DFT results

DyPdTl (P-62m)
functional: DFT (PBE)
formation energy from the elements: -0.65 eV atom⁻¹

kieserite-type MgSeO4·H2O (C2/c)
functional: DFT (r2SCAN)
formation energy from the elements: -1.42 eV atom⁻¹
lab value: MgSeO4(H2O)1 (phase not stated): formation enthalpy -1294.4 kJ/mol (298 K)

Li2Fe2(PO4)(P2O7) (Cm)
functional: r2SCAN+U
formation energy from the elements: -2.34 eV atom⁻¹

Li2V4O11 (C2/m)
functional: r2SCAN+rVV10
formation energy from the elements: -2.51 eV atom⁻¹

NiCuZn3Sb3 (P3m1)
functional: DFT (r2SCAN)
formation energy from the elements: -0.08 eV atom⁻¹

Hf5Rh3 (P63/mcm)
functional: DFT (r2SCAN)
formation energy from the elements: -0.68 eV atom⁻¹

Mo3S4Br4 (R3m)
functional: r2SCAN+D4
formation energy from the elements: -0.86 eV atom⁻¹

Cu2ZnTiTe4 (I-42m)
functional: r2SCAN+rVV10
formation energy from the elements: -0.36 eV atom⁻¹